DFT results

gas-phase oxidative addition Ir(EtCp) + NH3 → IrH(EtCp)(NH2) by ωB97X-D3(BJ) -> Hirshfeld charge of Ir in the first reactant 0.04 e, internuclear distance of the reacting N–H bond in the second reactant 1.01 angstrom, MBO of the reacting N–H bond in reactant 2 1.00, Hirshfeld charge of the nitrogen atom in the second reactant -0.33 e
gas-phase oxidative addition IrCp(CO) + SiH2Cl2 → Ir(SiH2Cl)CpCl(CO) by ωB97X-D3(BJ) -> Hirshfeld charge of Ir in the first reactant 0.03 e, internuclear distance of the reacting Si–Cl bond in the second reactant 2.04 angstrom, MBO of the reacting Si–Cl bond in reactant 2 1.18, Hirshfeld charge of the silicon atom in the second reactant 0.35 e
the gas-phase oxidative addition Ir(MeCp) + Si2H6 → Ir(MeCp)(SiH3)2 by ωB97X-D3(BJ) -> Hirshfeld charge of Ir in the first reactant 0.03 e, r_Si–Si (reacting bond, reactant 2) 2.33 angstrom, Mayer bond order of the reactive silicon–silicon bond in reactant 2 0.95, Hirshfeld charge of the reacting Si atom in the second reactant 0.2 e
oxidative addition reaction Ir(CH2CHCH2)(CO)3 + Si2H6 → Ir(CH2CHCH2)(SiH3)2(CO)3 in the gas phase by ωB97X-D3(BJ) -> Hirshfeld charge of Ir in the first reactant 0.07 e, r_Si–Si (reacting bond, reactant 2) 2.33 angstrom, Mayer bond order of the reactive silicon–silicon bond in reactant 2 0.95, Hirshfeld charge of the reacting Si atom in the second reactant 0.2 e
oxidative addition reaction Ir(CH2CHCH2)(CO)3 + HCl → IrH(CH2CHCH2)Cl(CO)3 in the gas phase by ωB97X-D3(BJ) -> Hirshfeld charge of Ir in the first reactant 0.07 e, internuclear distance of the reacting Cl–H bond in the second reactant 1.28 angstrom, MBO of the reacting Cl–H bond in reactant 2 0.99, Hirshfeld charge of the chlorine atom in the second reactant -0.13 e
the gas-phase oxidative addition Ir(MeCp) + HI → IrH(MeCp)I by ωB97X-D3(BJ) -> Hirshfeld charge of Ir in the first reactant 0.03 e, internuclear distance of the reacting I–H bond in the second reactant 1.61 angstrom, MBO of the reacting I–H bond in reactant 2 0.99, Hirshfeld charge of the iodine atom in the second reactant -0.06 e